| crystal | space group | case | theory | remark | result |
|---|---|---|---|---|---|
| ZnO | - | nickel replacing zinc, spin magnetic moments of 3 and 2 μB in charge states +1 and 0, respectively | HSE06 | such energies were too low in their lab check | vertical emission energy for radiative capture of an electron by the defect in charge state +1 0.58 eV; E_abs for electron photoemission to the conduction band from q = 0 (vertical) 2.40 eV; vertical emission energy for radiative hole capture at charge state 0 0.15 eV; vertical hole photoionization energy of the defect in charge state +1 1.96 eV |
| initially bare GaAs(110), after adsorbing 3.0 F per nm² | - | reaction HF(g) → F(surface) + 1/2 H2(g), 1.35 nm² cell | rev-vdW-DF2//r2SCAN+rVV10 | r2SCAN+rVV10 missed its lab check on metals; a rebuilt layer, which a real surface needn't reach | coverage-averaged reaction energy, 0 → this coverage -0.73 eV |
| reaction Al(N(CH3)2)3* → Al(N(CH3)2)2* + N(CH3)2* on Al/Sc-terminated Al3Sc(111) precovered with 3.4 N(CH3)2 per nm² | - | surface cell area 2.03 nm² | r2SCAN+rVV10//rev-vdW-DF2 | the same calculation in rev-vdW-DF2 missed its lab check on clean surfaces' barriers; the layer rearranges into a higher form than its reference, and a lower one may exist; any barrier to entering the layer is left out | transition-state energy relative to the gas-phase reactant -0.02 eV |
| GaMe3 adsorbed on chlorinated α-Al2O3(0001), with 5.1 terminal Cl and 5.1 bridging OH per nm² | - | molecularly adsorbed at 0.73 per nm² | r2SCAN+rVV10 | - | distortion energy of the surface on adsorption 0.33 eV; molecular deformation energy on adsorption 0.09 eV; ΔE_int of the deformed adsorbate and slab -0.88 eV; ΔEc,nl on adsorption (nonlocal dispersion term) -0.37 eV |
| ZrSiO4 | I41/amd | La on Zr's site next to N on O's site, charge +1, spin 1/2, about C1 symmetry, nucleus: Zr with 7 O at 2.04 to 2.50 Å and 1 N at 2.26 Å, 2.26 Å from the atom with the most spin | HSE06 | a lower, rearranged state exists; the isotropic part is numerically unsure by about 3 MHz; the isotropic part lacks core polarization | smallest-magnitude principal value of the ⁹¹Zr hyperfine tensor 4.43 MHz; ⁹¹Zr hyperfine interaction tensor eigenvalue of second-largest magnitude 11.6 MHz; ⁹¹Zr hyperfine interaction tensor eigenvalue of greatest magnitude 12.4 MHz |
| clean (110) surface of tantalum | - | C atom (in C4H12NSi; bonded to 3 H and Si, and to Ta of the surface) of reacted SiMe2(NMe2)2 (split into C4H12NSi (on Ta), C2H5N (on Ta) and H (on Ta)), at a coverage of 0.81/nm² | r2SCAN ΔSCF on r2SCAN+rVV10 geometries | its lab check passed, but had no case like this; other products may be lower | C 1s binding energy (referenced to the Fermi level, calibrated to one measured line) 284.03 eV |
| the reaction CH3OH* → CH3O* + H* on Ir(211) precovered with 1.6 acac per nm² | - | 1.82 nm² cell, acac: acetylacetonate | harmonic transition-state theory on optB88-vdW//rev-vdW-DF2 | the same calculation in rev-vdW-DF2 missed its lab check on clean surfaces' barriers; the layer has a lower arrangement that the search missed; the barrier may be too high, as the path starts above the reactants' lowest state; the search may have missed a lower arrangement of the layer; any barrier to entering the layer is left out | log10(sr) at 300 °C, with sr the reactive sticking coefficient without blocking by the layer -0.8 |
| the reaction Rh(EtCp)(cod)* + O* → Rh(cyclo[C(CHCH3)CHCHCHCH])(cod)* + OH* on Rh(111) precovered with 7.6 O per nm² | - | 1.57 nm² cell, cod: 1,5-cyclooctadiene | harmonic transition-state theory on r2SCAN+rVV10//rev-vdW-DF2 | the same calculation in rev-vdW-DF2 missed its lab check on clean surfaces' barriers; includes a transfer of charge that depends on the cell, and is probably overstated; the layer has a lower arrangement that the search missed; the search may have missed a lower arrangement of the layer; a lower minimum lies just before the saddle; the slab's lower magnetic state isn't used; may be too fast, as any rise to the separated fragments isn't counted | base-10 logarithm of the per-site forward rate constant in s⁻¹ at 200 °C and unit coverages 6.4; base-10 logarithm of the per-site forward rate constant in s⁻¹ at 300 °C and unit coverages 7.5; base-10 logarithm of the per-site forward rate constant in s⁻¹ at 400 °C and unit coverages 8.3 |
| monoclinic ZrO2 | P21/c | Ge on Zr's site next to Ge on Zr's site, in its lowest form at each charge | HSE06 | the supercell may bias an open shell's anisotropy; its two charges lie on unlike sites or axes; not checked against measurements | Fermi level above EV at which the stable charge state changes between +1 and 0, for a hydrostatic volume change of -1.5% 0.823 eV; Fermi level above EV at which the stable charge state changes between +1 and 0, for a hydrostatic volume change of +1.5% 0.815 eV; CTL (+1/0) referenced to the valence band edge, -2% in-plane biaxial strain on (001) 1.010 eV; CTL (+1/0) referenced to the valence band edge, +2% in-plane biaxial strain on (001) 0.660 eV; (+1/0) charge transition level above the VBM at -1% strain under uniaxial stress along [100] 0.806 eV; (+1/0) charge transition level above the VBM at +1% strain under uniaxial stress along [100] 0.786 eV |
| near-interface C_Si centre for SiO2 on the polar faces of 4H-SiC, interface model 3 | - | 5.1 Å into the amorphous SiO2 from interface 1, the Si face, (0001), of 4H-SiC against SiO2, at a site bonded to 4 O, Fermi level at the VBM of 4H-SiC, against graphite and Si | HSE06 | one site in one model; not checked against measurements | defect formation energy in charge state 0 7.37 eV; defect formation energy in charge state -1 10.81 eV |
| Ta2N | P-3m1 | free-standing 1.87 nm thick (01-11) film, atomic layers: 24, termination: Ta on N (both surfaces), as-cut outer layer spacing: 0.18 Å, temperature: 300 K, current direction: [2-1-10], projection: atomic spheres | r²SCAN | - | relative contribution of atomic layer 1 from the top (tantalum) to the ballistic conductance 6.7 %; relative contribution of atomic layer 2 from the top (nitrogen) to the ballistic conductance 0.7 %; relative contribution of atomic layer 3 from the top (tantalum) to the ballistic conductance 4.5 %; relative contribution of atomic layer 4 from the top (tantalum) to the ballistic conductance 7.3 %; relative contribution of atomic layer 5 from the top (nitrogen) to the ballistic conductance 0.8 %; relative contribution of atomic layer 6 from the top (tantalum) to the ballistic conductance 5.5 % |
| clean β-Si3N4(10-10) surface | - | surface N atom (bonded to 3 Si; 2.0 Å below the adsorbate-free surface's top heavy atom) beside reacted BCl3 (split into BCl2 (on N) and Cl (on Si)), at a coverage of 0.76/nm² | r2SCAN+rVV10 | other products may be lower | shortest N–Si bond 1.74 Å; max. N-Si bond distance 1.77 Å |
| Y at the (10-11)[1-210] symmetric tilt grain boundary of hcp Ru | - | solute concentration at the boundary of 1 atom/0.66 nm² | r²SCAN | only its sign was checked against measurements | Rice-Wang strengthening energy per solute atom (positive = strengthening, negative = embrittling), solute left at its as-cleaved site -2.40 eV; ΔW_sep (solute at its as-cleaved surface site) -0.58 J m⁻² |
| amorphous gallium zinc oxide with an atomic Ga:Zn ratio of 2:1 | - | O atom (bonded to 2 Ga and 1 Zn; 3.90 Å from the defect) at an O vacancy holding one H (charge -1; as H on metal; the missing O was bonded to 2 Ga and 2 Zn; nearest metals Ga at 1.8 Å, Zn at 2.1 Å, Zn at 2.1 Å, Ga at 2.4 Å and Ga at 3.3 Å) | r²SCAN | such values missed their lab check; a learned potential made the glass; metals trap two of the electrons; includes a lasting rearrangement of the glass | ¹⁷O NMR quadrupolar coupling parameter C_Q 4.92 MHz; electric field gradient asymmetry parameter 0.88 |
| HfSiO4 | I41/amd | La on Hf's site next to a vacancy of O, charge 0, spin 1/2, about Cs symmetry, nucleus: O with 1 Si at 1.61 Å, 1 Hf at 2.16 Å and 1 La at 2.31 Å, 5.65 Å from the atom with the most spin | HSE06 | this charge is never the stable one | ¹⁷O principal hyperfine coupling constant (smallest in magnitude) -5.71 MHz; ¹⁷O principal hyperfine coupling constant (middle by magnitude) -5.74 MHz; ¹⁷O A-tensor eigenvalue of largest magnitude -8.08 MHz; core contribution to the ¹⁷O Fermi contact term 0.48 MHz |
| BN | - | recoiling N atom, hexagonal BN structure, bonded to 3 B, 192-atom cell at 0 K, at r2SCAN+rVV10's lattice, kicked about 3° off [11-20], 33° from pointing at a bonded neighbour, on a line that passes 0.1 Å from the N atom 2.5 Å ahead, one trajectory after a recoil of 32.6 eV | PBEsol on r2SCAN geometries | not checked against measurements | highest potential energy of any trajectory frame, referenced to the ideal crystal 23.57 eV |
| AlN | - | titanium replacing aluminum adjacent to carbon replacing nitrogen, charge +1, spin 1/2, about C3v symmetry, nucleus: Al with 4 N at 1.89 to 1.90 Å, 4.32 Å from the atom with the most spin, mean of 6 alike | PBEsol on HSE06 geometries | the sign means little, as η is near 1 | e²qQ/h of ²⁷Al 1.28 MHz |
| H–I bond cleavage (HI* → H* + I*) on the O-covered (14.5 atoms/nm²) Si termination of tetragonal WSi2(112) | - | surface cell area 1.24 nm² | harmonic transition-state theory on rev-vdW-DF2 | this method missed its lab check on clean surfaces' barriers; the layer has a lower arrangement that the search missed; the barrier may be too high, as the path starts above the reactants' lowest state; the surface itself rearranges; the layer rearranges into a higher form than its reference, and a lower one may exist; may include a further rebuilding of the surface | log10(sr) at 300 °C, with sr the reactive sticking coefficient without blocking by the layer -16.1 |
| amorphous In-Zn oxide (In:Zn = 2:1) | - | O atom (neighbours In at 2.10 Å (which has 5 O), In at 2.12 Å (4 O), Zn at 2.18 Å (4 O), In at 2.27 Å (5 O); 2.89 Å from the defect) at an O vacancy (charge 0; the missing O was bonded to 3 In and 1 Zn; nearest metals In at 1.2 Å, In at 2.2 Å, In at 2.4 Å, Zn at 2.6 Å and In at 3.6 Å) | LAK ΔSCF on r2SCAN geometries | not checked against measurements; a learned potential made the glass; it may ionize in a larger cell | oxygen 1s core-level binding energy minus its mean value in the film without defects 0.32 eV |
| O-vacancy defect near the interface between GeO2 and Ge(111) | - | at a depth of 1.4 Å in amorphous GeO2 from interface 1, 2-fold coordinated by Ge | HSE06 | one site in one model; one charge is only metastable; not converged with the cell's size; this method missed its lab check | Et − Ev (+2/+1), Ge -0.14 eV; E_CBM(Ge) − ε(+2/+1) 0.81 eV; (+2/+1) charge transition level above the VBM of amorphous GeO2 3.20 eV; E_CBM(a-GeO2) − ε(+2/+1) 1.99 eV; Et − Ev (+1/0), Ge -1.52 eV; E_CBM(Ge) − ε(+1/0) 2.18 eV |
| H transfer from adsorbed SiH2CH2CHCH2 to the Ni/Si-terminated NiSi(010) surface (unit cell with b < a < c) to give SiHCH2CHCH2* and H* | - | - | optB88-vdW//rev-vdW-DF2 | the same calculation in rev-vdW-DF2 missed its lab check | transition-state energy relative to the adsorbed reactant 0.27 eV |
| InGaZnO4 | P2/m | fluorine interstitial defect adjacent to aluminum replacing gallium, ordered-cation model, N↑ − N↓ equivalent to 1 μB at q = 0 and 0 μB at q = -1 | DD-r2SCAN | the carrier changes its orbital on the way; such barriers missed their lab check, and real ones can be far lower | classical electron capture barrier at charge 0 from the configuration coordinate diagram 0.17 eV; Marcus-theory energy barrier to electron capture, initial charge 0 0.22 eV; Marcus hole-capture barrier, q = -1 0.01 eV |
| a shorted capacitor of polar (Pca21) HfO2 (001) between Ti-ended TiN(111) electrodes | - | 8 cation planes thick, rock-salt TiN strained to fit the film, abrupt single-domain model, polarization counted from cubic fluorite, with 1/2 F added for each outermost cation at its top interface, polarized toward the top interface | PBEsol with a finer k-mesh on r2SCAN+rVV10 geometries | the same calculation in HSE06 missed its lab check | conduction-band offset from the electrode Fermi level (P away from the interface) 0.90 eV; electron injection barrier at the electrode to which the polarization points 0.66 eV; φBp at the interface where P points from the electrode into the film 3.47 eV; φBp at the interface where P points from the film into the electrode 3.71 eV |
| (101) surface of α-cristobalite SiO2 with 4.9 Q³ silanols/nm² | - | band of the antisymmetric deformation of CH3 bonded to Si (6 modes per cell) at the reacting site before the step O-SiMe3* + ZrCp(NMe2)3 → O-Zr(C5H5)(NMe2)2* + SiMe3(NMe2) (earlier: SiMe3(NMe2) binds at O-H and loses NMe2 as HNMe2), cell area 1.6 nm² | rev-vdW-DF2 | such values missed their lab check in r2SCAN+rVV10 | intensity-weighted average harmonic wavenumber 1414 cm^-1 |
| NbAl3 | I4/mmm | N trapped at a vacancy of Nb, N next to 5 Al, including the vacancy's formation, N taken from NH3 with release of H2, removed Nb referred to the pure element | r²SCAN | not checked against measurements | dissolution energy neglecting zero-point vibrations 3.14 eV; dissolution energy including zero-point vibrational energy 2.71 eV |
| attack of the F⁻ ion on Si(SiH3)3–Br (a cluster mimicking halogen-etched silicon) with Si–Br bond cleavage under aqueous conditions | - | associative attack at 1 molar etchant, with 6 more water molecules included explicitly | PBE0-D3(BJ)/SMD//B3LYP-D4 | this method missed its lab check; no saddle was found, so a constrained structure stands in for it | free energy of the Si–F bond-forming transition state TS1 relative to the isolated reactants at 25 °C 30.0 kJ/mol; ΔG of TS2 vs. separated reactants (Si–Br cleavage, 25 °C) -23.2 kJ/mol |
| SiO2 on Si3N4 | - | Si atom (bonded to 4 N at 1.64 to 1.84 Å; 1.6 Å from the defect's centre; 3.9 Å into the amorphous Si3N4 from the interface) at an N dangling bond (backed by two Si) (charge -1; 4.4 Å into the amorphous Si3N4 from the interface) in a stack | PBEsol ΔSCF on HSE06 geometries | atoms' shifts narrowly missed their lab check; one small model of the interface; the frozen core made Si's shifts 12% too large in test molecules | defect-induced shift in the Si 2p binding energy of the same atom -1.29 eV; initial-state component of the Si 2p CLS vs. the same atom in the defect-free cell -1.24 eV; final-state contribution to the Si 2p core-level shift relative to the same atom without the defect -0.05 eV |
| a-In2O3 | - | O atom (bonded to 4 In; 3.27 Å from the defect) at an O vacancy (charge +2; the missing O was bonded to 4 In; nearest metals In at 2.1 Å, In at 2.1 Å, In at 2.6 Å, In at 3.0 Å and In at 3.5 Å) | HSE06 on r2SCAN geometries | such values missed their lab check; a learned potential made the glass | ¹⁷O NMR quadrupolar coupling parameter C_Q 2.55 MHz |
| gas-phase proton-transfer reaction SiHI2CH3 + HI → SiHI3 + CH4 | - | - | transition-state theory with Eckart tunneling on ωB97M-V//ωB97X-D3(BJ) | this method missed its lab check on rates | log10(k∞/k_coll) at 100 °C -31.2; log10(k∞/k_coll) at 200 °C -25.5; log10(k∞/k_coll) at 300 °C -21.8; log10(k∞/k_coll) at 400 °C -19.1 |
| a-Ga2O3 | - | Ga atom (bonded to 4 O; 2.90 Å from the defect) at interstitial H (charge -1; as H on metal; nearest metals Ga at 1.6 Å, Ga at 2.8 Å, Ga at 2.9 Å, Ga at 3.0 Å and Ga at 3.2 Å) | r²SCAN | such values missed their lab check; a learned potential made the glass; usually not the lowest form at this charge | C_Q(⁷¹Ga) 33.9 MHz; electric field gradient asymmetry parameter 0.26 |
| β-Ga2O3 (C2/m) with Nb on 1.67% of the Ga sites (6.3×10²⁰ cm⁻³) | - | periodic array of neutral dopants, site beside 6 O, at the undoped r2SCAN lattice, site symmetry m, no spin-orbit coupling | r²SCAN | the same calculation in HSE06 missed its lab check; dopant states pin the Fermi level, so the carrier count is an estimate | optical mass for E ∥ a in the rigid-band model of the undoped crystal at matched electron density 0.383 m_e; conductivity effective mass along b for the undoped host with rigid bands filled to the same electron concentration 0.378 m_e; rigid-band optical effective mass of the undoped host along c* at the same electron density 0.368 m_e |
| 4H-SiC | P63mc | Cl on C's site, 4H polytype, charge +1, on the C site with 4 Si at 1.88 to 1.90 Å, atom: Si with 3 C at 1.84 to 1.85 Å and 3 Si at 2.48 to 2.50 Å, 2.6 Å from the defect | PBEsol ΔSCF on r2SCAN geometries | such values missed their lab check; the ground state's spin is unsure; the frozen core may make Si's shifts 10 to 20% too large | Si 2p XPS chemical shift vs. the equivalent site in the defect-free crystal -0.69 eV; Si 2p XPS chemical shift vs. the mean of all silicon sites in the defect-free crystal -0.71 eV |